Computed values

* RhCl(PF3)2 adsorbed on Rh(111) precovered with 7.6 CO per nm², 1.57 nm² cell: rev-vdW-DF2 (remark: this method missed its lab check on clean surfaces; it may split as it lands) shift in adsorption energy vs. the clean surface (positive if weaker) 0.76 eV
* zinc-blende gallium arsenide [F-43m], S_As-Vac_As complex, spin state with total moment 0 μB for defect charge 0 and 1 μB for defect charge -1: r2SCAN meta-GGA (remark: the same atoms are lower as another defect; it has rearranged away from the named sites; this method missed its lab check) (-/0) thermodynamic transition level above the valence band edge 0.46 eV, (-/0) thermodynamic transition level below the conduction band edge 0.50 eV
* Si vacancy near the interface of a SiO2 layer on 4H-SiC(1-100), 4H-SiC side of interface 1, depth 2.8 Å, site with 4 C neighbors: HSE06 hybrid DFT (remark: one site in one model; the defect moves or rebonds away from this site; this method missed its lab check) Fermi level above the amorphous SiO2 VBM at which charge states +1 and -1 have equal formation energy 4.15 eV, separation between the amorphous SiO2 conduction-band edge and the +1/-1 trap level, E_C − E_t 3.32 eV
* isolated B adatom on clean β-Mo2N(001): rev-vdW-DF2 adatom–Mo bond length (shortest) at the lowest-barrier diffusion transition state 2.08 Å, height above the topmost atom of the clean surface at the saddle point of the lowest-barrier hop 1.17 Å, QTAIM (Bader) charge at the saddle point of the lowest-barrier hop -0.29 e, absolute value of the Hirshfeld-projected spin moment on the adatom, easiest-hop TS 0.00 Bohr magnetons
* Zn/Ta-substituted TiO2 with the α-PbO2 crystal structure (1 Ti-site Zn and 2 Ti-site Ta per 16 f.u.), most stable configuration found, fully relaxed cell: DFT (PBEsol) (remark: the same calculation in r2SCAN+rVV10 missed its lab check; the rutile cell can't hold a distortion that may lower it; these methods wrongly put other TiO2 phases below rutile; the α-PbO2-type cell's phonons weren't tested) relative phase energy E − E(rutile) -21.6 meV per formula unit
* monoclinic ZrO2 (001) surface without adsorbates, etch step CH3F(g) → CH3 (on 1 O) + F (on 2 Zr) (CH3F breaking its C-F bond), periodic slab with a lateral area of 1.07 nm²: transition-state theory on rev-vdW-DF2//r2SCAN+rVV10 (remark: not checked against measurements; the surface is metastable, as it has a lower form) log10 of the rate of passage through the TS in s⁻¹ per free site from the gas-phase reactant at 1 Torr and 250 °C -2.6, log10 of the rate of passage through the TS in s⁻¹ per free site from the gas-phase reactant at 1 Torr and 600 °C -0.6, log10 of the rate constant in s⁻¹ for reaction from the adsorbed state at 25 °C -6.6, log10 of the rate constant in s⁻¹ for reaction from the adsorbed state at 250 °C 1.5, log10 of the rate constant in s⁻¹ for reaction from the adsorbed state at 600 °C 5.9
* S/Mo(100) at a coverage of 2.5 atoms/nm², recoil ejection of Mo from the surface, θ = 0° kick along the outward normal to Mo, 7.046 eV, anchored by 9 Mo-Mo and 1 Mo-S bonds, 0.98 Å below the highest atom, 0.79 nm² cell, 0 K, single trajectory: r2SCAN molecular dynamics vertical rise Δz of Mo at 162.98 fs 3.52 Å, vertical rise Δz of Mo at 209.69 fs 4.04 Å, vertical rise Δz of Mo at 260.65 fs 4.52 Å
* Co(EtCp)2 adsorbed on Si-terminated CoSi2(111) precovered with 4.0 CH3 per nm², 1.49 nm² cell: rev-vdW-DF2 (remark: includes a transfer of charge that depends on the cell, and is probably overstated) length of the longest C-C bond within the adsorbed species 1.53 Å, length of the longest Co-C bond within the adsorbed species 2.07 Å
* short-circuited Pt(111)/wurtzite Al0.67Sc0.33N(0001)/Pt(111) capacitor, 8 cation planes thick, ordered alloy with zigzag chains of the rarer cation, fcc Pt strained to fit the film, abrupt single-domain model, with Ru in place of the metal of the electrode's first plane at its top interface: PBEsol on r2SCAN+rVV10 geometries (remark: not checked against measurements; an electrode reconstructed; such voltages were far off in lab checks, mostly with the wrong sign) V_built-in (top-electrode minus bottom-electrode electron barrier, zero electric displacement) -0.28 V
* rutile tin dioxide, Ca_Sn, spin state with total moment 3 μB for defect charge +1 and 2 μB for defect charge 0: HSE06 hybrid DFT (remark: the spin is unsure) generalised configuration coordinate offset ΔQ between the +1 and 0 charge states 2.99 amu^½ Å, largest atomic displacement between the +1 and 0 charge states 0.16 Å
* gas-phase ligand exchange InF3 + Si(CH3)3(N(CH3)2) → In(N(CH3)2)F2 + SiF(CH3)3: transition-state theory with Eckart tunneling on r2SCAN-D4//ωB97X-D3(BJ) (remark: not checked against measurements; overstated, as the saddle lies below the reactants) log10 rate constant (cm3 molecule-1 s-1, 100 °C, high-P limit) -9.6, log10 rate constant (cm3 molecule-1 s-1, 200 °C, high-P limit) -9.9, log10 rate constant (cm3 molecule-1 s-1, 300 °C, high-P limit) -10.7, log10 rate constant (cm3 molecule-1 s-1, 400 °C, high-P limit) -11.5
* aqueous oxidation of the Si-H bond of SiH2(SiH3)-H (a cluster model of silicon) by H2O2 with HCl, +3 explicit H2O, [preassociated etchant] = 1 M, one-step oxidation: ωB97M-V/C-PCM//B3LYP-D4 (remark: this method missed its lab check; probably too high, as this functional overestimates saddles with a long O-O bond) Gibbs energy of the transition state relative to the separated reactants (Si-O forms, H-O forms, Si-H breaks, O-O breaks and H transfer, 25 °C) 143.4 kJ mol⁻¹
* a-In–Ga–Zn–O with cation ratio In:Ga:Zn = 1:4:1, Ga atom (neighbours O at 1.87, 1.88, 2.00 and 2.17 Å; H at 1.68 Å; nearest metal Ga at 2.94 Å; 1.68 Å from the defect) at an O vacancy holding one H (charge 0; as H on metal; the missing O was bonded to 1 In, 1 Ga and 1 Zn; nearest metals In at 1.9 Å, Ga at 1.9 Å, Zn at 2.3 Å, Ga at 3.5 Å and Ga at 3.7 Å): HSE06 on r2SCAN geometries (remark: a learned potential made the glass; it may ionize in a larger cell; this form is never the stable one in HSE06) local s spin magnetization inside the PAW sphere 0.025 electrons, α minus β p-electron population in the atom's PAW sphere 0.028 electrons, d spin density integrated over the atom's PAW sphere 0.005 electrons
* rutile germanium dioxide [P42/mnm], Se_O, optimal growth conditions for doping, Se at -0.47 eV and O at -2.73 eV on a chemical-potential scale where the pure elements are 0: r2SCAN with HSE06 band edges (remark: not checked against measurements) formation energy at the VBM for charge state +1 3.55 eV, formation energy at the VBM for charge state 0 5.42 eV
* In2O3 in the amorphous phase, H atom (neighbours In at 1.89 Å (which has 5 O), In at 1.98 Å (5 O); nearest O at 2.74 and 2.77 Å) at an O vacancy holding one H (charge +1; as H on metal; the missing O was bonded to 4 In; nearest metals In at 2.3 Å, In at 2.4 Å, In at 2.5 Å, In at 2.6 Å and In at 3.5 Å): HSE06 on r2SCAN geometries (remark: such values missed their lab check, which had only other elements; a learned potential made the glass) ²H quadrupole coupling constant C_Q 0.062 MHz, quadrupolar asymmetry 0.07
* bare hexagonal La2O3(0001), F atom (bonded to 2 La of the surface) of reacted F2 (split into 2 × F (on La)), coverage 0.83 per nm²: r2SCAN ΔSCF on r2SCAN+rVV10 geometries (remark: not checked against measurements; other products may be lower) initial-state component of the F 1s binding-energy shift with respect to F bonded to one other F in the free F2 molecule -5.44 eV
* one I atom replacing one Sc atom 4.8 Å under the Sc-terminated (010) face of ScSi, axes labelled so that c < a < b: BEEF-vdW on rescaled rev-vdW-DF2 geometries (remark: the same calculation in rev-vdW-DF2 missed its lab check on pure metals; run without spin, though it may be magnetic; metastable, as a structure with a displaced host atom lies lower) substitution energy of I for Sc (I referenced to gas-phase HI minus ½ H2, Sc to solid Sc) 4.17 eV
* 1 ML H(fcc)/Ru(0001), surface Ru atom (bonded to 2 H and 9 Ru, and to C of the adsorbate; 0.1 Å above the adsorbate-free surface's top heavy atom) beside intact adsorbed C2H2, adsorption density 0.99 nm⁻²: r2SCAN on r2SCAN+rVV10 geometries (remark: at best metastable, as a reacted form is lower; a bond of the surface opens) Ru Bader charge (ground state) 0.25 e, Q_Bader of Ru (final state, incl. core-hole charge) -0.10 e
* non-crystalline In-Ga oxide of metal composition In:Ga = 1:5, Ga atom (with a share of the trapped electrons; neighbours O at 1.91, 1.92 and 1.96 Å; nearest metal Ga at 2.48 Å; 1.51 Å from the defect) at an O vacancy (charge 0; the missing O was bonded to 3 Ga; nearest metals Ga at 1.5 Å, Ga at 1.5 Å, Ga at 3.4 Å, Ga at 3.7 Å and Ga at 3.7 Å): HSE06 on r2SCAN geometries (remark: such values missed their lab check; a learned potential made the glass; includes a lasting rearrangement of the glass) ⁷¹Ga quadrupole coupling C_Q (eQV_zz/h) -30.1 MHz, quadrupolar asymmetry 0.38
* gas-phase conversion of B(CH3)(NH2)2 to B(NH2)3 via protonolysis by NH3 with release of CH4: PBE0-D3(BJ)//ωB97X-D3(BJ) (remark: the same calculation in ωB97M-V missed its lab check on activation energies) enthalpy of the singlet transition state relative to the separated reactants at 298 K 190.7 kJ mol⁻¹
* a bilayer of α-In2Se3-type In2S3 (fourfold side down) sliding from AbBcA BcCaB to AbBcA CaAbC stacking, sites lettered from the bottom, anions in capitals: optB86b-vdW (remark: not checked against measurements; rough, as the gap is nearly or fully closed; a layer's own planes slip at some shifts, so it may keep its form only by symmetry; this method probably binds layers somewhat too strongly) interlayer binding energy (in AbBcA BcCaB stacking) 19.76 meV/Å²
* a-In–Ga–Zn–O with cation ratio In:Ga:Zn = 1:2:1, Zn atom (with a share of the trapped electrons; neighbours O at 1.97, 2.11 and 2.15 Å; nearest metal Ga at 2.58 Å; 1.71 Å from the defect) at an O vacancy holding one H (charge -1; as H on metal; the missing O was bonded to 1 In, 1 Ga and 1 Zn; nearest metals Ga at 1.6 Å, Zn at 1.7 Å, In at 2.5 Å, Zn at 3.2 Å and Ga at 3.2 Å): HSE06 on r2SCAN geometries (remark: such values missed their lab check; a learned potential made the glass; metals trap two of the electrons, and in HSE06 such forms are almost never as stable as charge +1) ⁶⁷Zn C_Q 18.0 MHz, quadrupolar asymmetry 0.47
* clean Al(111) surface, surface Al atom (bonded to 6 Al, and to O of the adsorbate; 0.3 Å above the adsorbate-free surface's top heavy atom) beside the adsorbed product of the step Cu(acac)2 → Cu(acac)* + acac*, adsorption density 0.91 nm⁻²: r2SCAN on r2SCAN+rVV10 geometries (remark: the product may have lower forms) Al Bader charge (ground state) 0.76 e, Q_Bader of Al (final state, incl. core-hole charge) -0.38 e
* the second transition state in the aqueous cleavage of the Si-Si bond of SiF-Si at a corner of a ten-atom cage cut from silicon and capped with H, as on a (111) face (a cluster model of silicon) by NH2O⁻, 3 further explicit waters, etchant at 1 mol/L, associative path; at this point: Si-O forms and Si-Si breaks: B3LYP-D4/C-PCM interatomic distance r(Si-Si) for the bond to the departing group 4.700 Å, imaginary frequency magnitude 49 cm-1, Si···O distance for the bond being formed 3.063 Å, angle between the forming bond and the leaving-group bond 45 degrees
* gas-phase conversion of WO2Cl2 to WO2(CH3CH2O)Cl via protonolysis by CH3CH2OH with release of HCl: PW6B95-D3(BJ)//ωB97X-D3(BJ) (remark: the same calculation in ωB97M-V missed its lab check on activation energies) enthalpy of the singlet transition state relative to the separated reactants at 298 K 16.3 kJ mol⁻¹
* (0001) surface of β-Si3N4 covered with 6.0 F/nm² and 6.0 NH/nm², etch step (*N)2(*NH)SiF + Cl(g) → (*N)2SiClF + *NH• (Cl• breaking the Si-N back bond (to *NH), from the Si side), lateral cell area of 1.50 nm²: HSE06-D3(BJ)//r2SCAN+rVV10 (remark: this method missed its lab check on barriers; a higher saddle may lie on the way; a lower path may exist; any barrier to the etchant's arrival is left out; semilocal DFT tends to lower or remove radicals' barriers; the saddle covers only a later part of the step; the saddle may be that of another motion; without the halogen atom's spin-orbit coupling) E_TS relative to the separated reactants 4.06 eV
* zinc-blende gallium phosphide, Sn_P, charge +1, spin 1, about C3v symmetry, nucleus: Sn with 4 Ga at 2.53 to 2.65 Å, part of the defect and with the most spin: DD-PBE0 on HSE06 geometries (remark: the ground state is unsure; the isotropic part lacks core polarization) a_iso(¹¹⁹Sn) 228 MHz, anisotropic ¹¹⁹Sn hyperfine coupling constant b (A∥ = a + 2b) 145 MHz
* regular network Si-O bond near the interface of a-SiO2 with an a-La2O3 overlayer, 2.7 Å into the amorphous SiO2 from interface 1, total charge 0, reaction: Si-O + HCl → Si-Cl + H-O: HISS (remark: one path at one site in one model; may include a change elsewhere in the stack; not checked against measurements) forward energy barrier 3.14 eV, back-reaction barrier, E_b,rev 3.78 eV, E_FS − E_IS -0.65 eV
* Nb4N3 [I4/mmm], O_i, preferred site, O from H2O with H2 evolution: PBEsol on rescaled r2SCAN geometries (remark: not checked against measurements; the lowest interstitial has a host atom off its site, which may take a high barrier to reach; in the undisturbed crystal it would dissolve less, bind to vacancies more strongly and perhaps move faster) solution energy E_sol excluding zero-point energy -0.04 eV, dissolution energy with r2SCAN zero-point correction -0.27 eV
* Ta4N5 [I4/m], Mn_Ta, Δμ_i ≤ 0 and vacancy E_f ≥ 0 as the only bounds on the rich limits, no limits from other compounds: RPBE on r2SCAN geometries (remark: not checked against measurements) Mn impurity formation energy in the Ta-rich limit, referenced to bulk Mn 1.88 eV, Mn impurity formation energy in the N-rich limit, referenced to bulk Mn 0.11 eV
* amorphous HfO2 on amorphous InGa3Zn2O8, Hf atom (bonded to 8 O at 2.00 to 2.60 Å; 3.4 Å from the defect's centre; 3.0 Å into the amorphous HfO2 from the interface) at an O vacancy with added N (charge +5; 0.3 Å into the amorphous HfO2 from the interface) in a stack: r2SCAN ΔSCF on HSE06 geometries (remark: atoms' shifts narrowly missed their lab check; one small model of the interface; includes a wider rearrangement of the stack; atoms move off their sites; the frozen core made Hf's shifts 21% too large in test molecules) Hf 4f chemical shift from the average binding energy in the bulk-like region of the amorphous HfO2 in the absence of the defect 0.72 eV
* monoclinic hafnium oxide, W_Hf-Vac_Hf complex, spin state with total moment 0 μB for defect charge -2 and 1 μB for defect charge -3: HSE06 hybrid DFT (remark: the host also self-traps holes; such values missed their lab check) emission FWHM at 0 K for hole capture in charge state -3 0.53 eV